First-principles data

Crystal	Space group	Theory	Magnetization M [μB per atom]
orthorhombic KLuMgS₃	Cmcm, orthorhombic	HSE06+D3	0.00
Th2Bi	I4/mmm	r2SCAN meta-GGA	0.00